Computed values

With HSE06, we obtain for tetragonal Ni-Al compound NiAl5(110) [P4/mmm] (3.9-Å-thick slab) (remark: doubtful) a DOS near E_F (about ±0.2 eV) of 0.325 states/eV per atom.

With HSE06, we obtain for the point defect Te_Mg in cubic Mg2C (dimagnesium carbide) [Fm-3m] (substitution level 1/32) a computed widest gap in the density of states around E_F of 0.911 eV and a computed energy separation between the highest filled and lowest empty states of 0.911 eV.

Calculations on monoclinic Sc-Pd-Au compound ScPdAu4(010) [C2/m] (8.6-Å-thick slab) with r²SCAN yield an E_vac − E_F of 4.9 eV.

Calculations on pyrite lithium superoxide(001) (7.2-Å-thick slab) with HISS (remark: doubtful: it includes the strain energy of another functional's geometry) yield an E_surf of -0.8 J m-2.

Calculations on orthorhombic SrGeOSe2(100) [P212121] (9.3-Å-thick slab) with HISS yield an E_vac − E_CBM of 3.1 eV.

With SevenNet-0 (machine-learned potential), we obtain for the point defect Cd_Al (site 1 of 2) in monoclinic scandium aluminum nitride (Sc4Al3N7) [C2/m] (substitution level 1/9) an energy of substitution of 4.3 eV.

With HSE06, we obtain for cubic Nb-Zn compound Nb3Zn [Pm-3n] a DOS near E_F (about ±0.4 eV) of 0.962 states/eV per atom.

Calculations on the (100) surface of MoAl [P4/nmm] (4.8 Å film) with WC yield a computed band gap E_g of 0.0 eV.

With MACE-MPA-0+D3(BJ) (machine-learned potential), we obtain for the point defect Sb_S (site 3 of 3) in trigonal TiPtS3Se [P3m1] (substitution level 1/12) an energy of substitution of 1.7 eV.

Calculations on a neutral Sc vacancy (site 2 of 2) in Sc2PbZrO6 [R3] (70-atom cell) with DD-RSH-CAM yield a computed energy separation between the highest filled and lowest empty states of 2.253 eV, a total spin magnetic moment of the cell of 1 Bohr magnetons and a largest atomic spin magnetic moment of 0.254 Bohr magnetons.

With r2SCAN-L, we obtain for Sb substituting for Se in Mg3CdSe4 [P-43m] (1 in 16) (remark: doubtful: it includes the strain energy of another functional's geometry) an energy of substitution of 3.0 eV.

With PBEsol, we obtain for the point defect Bi_Mg in hexagonal magnesium diboride (substitution level 1/8) an energy of substitution of 3.4 eV.

With SCAN, we obtain for Cd substituting for Ga in Li8Rh4AlGa3 [P-43m] (1 in 6) (remark: doubtful: it includes the strain energy of another functional's geometry) an energy of substitution of 1.2 eV.

With r²SCAN, we obtain for orthorhombic NiPS [Pca21] a formation energy of -0.4 eV per atom.

Calculations on monoclinic IrSbP(010) [P21/c] (12.3-Å-thick slab) with sX-LDA yield an ionization potential of 5.2 eV.

With HISS, we obtain for PtPd2Te6 [R-3] a DOS near E_F (about ±0.2 eV) of 0.397 states/eV per atom.

With SevenNet-0 (machine-learned potential), we obtain for orthorhombic La-Rh-In-Ga compound La3Rh2InGa2 [Amm2] a S-wave velocity of the polycrystalline material of 1.284 km/s and a Debye temperature from elastic constants of 148.8 K.

Calculations on orthorhombic Pt-Pd compound Pt4Pd3(100) [Immm] (4.1-Å-thick slab) with LDA (remark: doubtful: it includes the strain energy of another functional's geometry) yield an E_surf of 2.7 J m-2.

With r2SCAN+D3(BJ), we obtain for an isolated sheet of monoclinic ordered MoSSe0.5Te0.5 [C2/m] (2L) an E_vac − E_CBM of 4.4 eV.

Calculations on the (100) face of tetragonal calcium silver copper silicide (CaAgCuSi2) [I-4m2] (4.1-Å-thick slab) with HSE06 yield an E_vac − E_F of 3.5 eV.

Calculations on hexagonal Co-Pt-Ni compound Co4PtNi(11-20) [P6/mmm] (4.0-Å-thick slab) with HSE06 (remark: doubtful: the cells may be in different spin or electronic states, so their differences needn't come from the stated change) yield a DOS near E_F (about ±0.2 eV) of 0.252 states/eV per atom, a near-E_F spin polarization of -32.89 % and a largest atomic spin magnetic moment of 2.358 Bohr magnetons.

With PET-OMat-S (machine-learned potential), we obtain for cubic potassium rubidium rhenium bromide (KRbReBr6) [F-43m] (remark: not the ground state) a Debye temperature from elastic constants of 105.0 K.

Calculations on tetragonal rubidium platinum hydride (Rb3PtH5) [P4/mbm] with vdW-DF-cx yield a computed widest gap in the density of states around E_F of 2.736 eV and a computed energy separation between the highest filled and lowest empty states of 2.736 eV.

Calculations on the (100) surface of Y3AsS2 [Immm] (5.9 Å film) with r²SCAN yield an E_vac − E_F of 2.8 eV.

Calculations on the point defect Nb_Zn^0 in hexagonal Nb4ZnC2P [P-6m2] (supercell size: 32 atoms, reference: pure elements) with PET-MAD-S 1.6 (machine-learned potential) yield an E_form of 1.1 eV.

With HSE06, we obtain for the (10-10) face of hexagonal strontium gold indium germanide (Sr3AuIn3Ge2) [P-62m] (13.0-Å-thick slab) (remark: doubtful: it includes the strain energy of another functional's geometry) an E_surf of 0.8 J m-2.

With PBEsol, we obtain for tetragonal Mn-Fe-Ni compound MnFe4Ni5 [P4/m] a magnetic moment per atom of 1.5 Bohr magnetons per atom.

With HISS, we obtain for the (11-20) face of rhombohedral titanium molybdenum carbide (TiMoC) [R3m] (4.5-Å-thick slab) an E_vac − E_F of 3.5 eV.

Calculations on Al2ZrO5 [Cmcm] with MN15-L yield a computed band gap E_g of 5.5 eV.

Calculations on RbLiSnF6 [P312] with SevenNet-l3i5 (machine-learned potential) yield a formation energy of -2.8 eV per atom.

With r²SCAN, we obtain for trigonal Ti3VC2Sb2 [P3m1] a V/N of 15 A^3/atom.

Calculations on orthorhombic ordered Mg0.25Cd0.5Zn0.25Te0.5S0.5 [Cmm2] with SCAN+rVV10 yield a formation energy of -0.8 eV per atom.